{"compound": "monoclinic sodium ruthenium fluoride (Na₃RuF₇)", "space_group": "Cm", "method": "HSE06 hybrid DFT", "remark": "doubtful: it includes the strain energy of another functional's geometry", "E_f [eV/atom]": -2.46}
{"compound": "rhombohedral Al₅Sb₄As", "space_group": "R3̄m", "method": "TM", "E_f [eV/atom]": 0.01}
{"compound": "tetragonal rhodium palladium phosphide (RhPdP)", "space_group": "P4/nmm", "method": "DFT (PBEsol)", "E_f [eV/atom]": -0.68}
{"compound": "cubic Mo-Co-Al compound MoCo₂Al", "space_group": "Fm3̄m", "method": "SevenNet-l3i5 (machine-learned potential)", "E_f [eV/atom]": -0.29}